Calculated properties

## Al2CS (R3m, rhombohedral), point defect As_C, 1 in every 7, with -2% equibiaxial strain parallel to (0001) in the ordered crystal's frame
r²SCAN results
remark: doubtful
net spin moment of the cell: 0.005 μB
largest spin moment on one atom: 0.000 μB

## In3Ga4AlSe8 (P3m1, trigonal), point defect Hg_Ga (site 1 of 4), doped with 25% mercury
PBE+D3(BJ) results
remark: doubtful
net spin moment of the cell: 0.156 μB
largest spin moment on one atom: 0.096 μB

## NbPO5 (P4/nmm), Ge substituting for P, 1 in 4
GGA-PBE results
remark: doubtful
net spin moment of the cell: 0.004 μB
largest spin moment on one atom: 0.000 μB

## Al3InN4 (P-43m, cubic), point defect V_N⁰, 32-site supercell
LDA results
remark: doubtful
net spin moment of the cell: 0.313 μB
largest spin moment on one atom: 0.059 μB

## GaAlN2 (P4/mmm), neutral Ga vacancy, under +0.8% of biaxial strain in the (001) plane, 32-atom cell
LDA results
remark: doubtful: the moment doesn't fit the electron count, so bands are partly filled on this k-mesh
net spin moment of the cell: 1.271 μB
largest spin moment on one atom: 0.129 μB

## GaAlO3 (R32, rhombohedral), point defect Ge_Ga, doped with 25% germanium
GGA-PBEsol results
remark: doubtful: the moment doesn't fit the electron count, so bands are partly filled on this k-mesh
net spin moment of the cell: 0.706 μB
largest spin moment on one atom: 0.244 μB

## GeSiO4 (Cmmm, orthorhombic), point defect Ag_Si, 1 of 4 replaced
PBE+D3 results
remark: doubtful
net spin moment of the cell: 0.500 μB
largest spin moment on one atom: 0.168 μB

## AlBN2 (P3m1, trigonal), point defect Ge_B, 1 of 9 replaced
GGA-PBEsol results
net spin moment of the cell: 0.968 μB
largest spin moment on one atom: 0.208 μB

## BiInSe3, point defect V_In⁰ in a sheet, 35-site supercell
r²SCAN results
net spin moment of the cell: 2.998 μB
largest spin moment on one atom: 0.379 μB

## PdNi (R-3m, rhombohedral), point defect In_Pd, doped with 12.5% indium
LDA results
remark: doubtful
net spin moment of the cell: 5.896 μB

## cubic calcium zirconium oxide, point defect Nb_Zr, doped with 12.5% niobium
r²SCAN results
remark: doubtful
net spin moment of the cell: 0.332 μB
largest spin moment on one atom: 0.190 μB

## alpha-lithium nitride, point defect V_Li⁰ (6-fold site), 32-site supercell
HSE06 results
remark: doubtful
net spin moment of the cell: 1 μB

## AlF3 (Pm-3m), neutral F interstitial, 32-atom cell
r²SCAN results
net spin moment of the cell: 1 μB
largest spin moment on one atom: 0.614 μB

## cubic ruthenium ditelluride, point defect Ru_Te⁰, 24-site supercell
LDA results
net spin moment of the cell: 1.929 μB
largest spin moment on one atom: 0.978 μB

## AlYO3 (P3m1, trigonal), point defect N_O (next to 1 Al), doped with 8.33% nitrogen
GGA-PBE results
net spin moment of the cell: 1 μB
largest spin moment on one atom: 0.506 μB

## tetragonal strontium tungstate, point defect Ta_W, 1 of 4 replaced
r2SCAN+rVV10 results
net spin moment of the cell: 1 μB
largest spin moment on one atom: 0.203 μB

## Si3GeO8 (C2), neutral Si vacancy (site 1 of 2), 24-atom cell
r²SCAN results
net spin moment of the cell: 4 μB

## Al6PAs2Sb3 (P3m1, trigonal), point defect V_Sb⁰ (site 2 of 3), 48-site supercell
B3LYP results
remark: doubtful
net spin moment of the cell: 0.500 μB
largest spin moment on one atom: 0.036 μB

## Li2CdGeO4 (C2221, orthorhombic), point defect V_Cd⁰, 32-site supercell
GGA-PBE results
net spin moment of the cell: 2 μB
largest spin moment on one atom: 0.381 μB

## YAl4N5 (R-3m, rhombohedral), point defect C_N (site 1 of 3), doped with 5% carbon
GGA-PBE results
remark: doubtful: the moment doesn't fit the electron count, so bands are partly filled on this k-mesh
net spin moment of the cell: 0.887 μB
largest spin moment on one atom: 0.370 μB

## Cd2HgS2Se (P3m1, trigonal), point defect F_i⁰, 24-site supercell
GGA-PBEsol results
remark: doubtful
net spin moment of the cell: 0.005 μB
largest spin moment on one atom: 0.000 μB

## Cd5ZnS5Se (P3m1, trigonal), point defect Cu_Cd (site 2 of 5), 1 of 20 replaced
r²SCAN results
remark: doubtful: the moment doesn't fit the electron count, so bands are partly filled on this k-mesh
net spin moment of the cell: 0.778 μB
largest spin moment on one atom: 0.320 μB

## Y3Al2InN6 (P31m, trigonal), point defect O_N (next to 1 In and 3 Y), doped with 16.7% oxygen
LDA results
remark: doubtful: the moment doesn't fit the electron count, so bands are partly filled on this k-mesh
net spin moment of the cell: 0.632 μB
largest spin moment on one atom: 0.083 μB

## Bi3AlO6 (R3, rhombohedral), point defect Sn_Bi (site 3 of 3), 1 of 9 replaced
GGA-PBE results
net spin moment of the cell: 1.001 μB
largest spin moment on one atom: 0.274 μB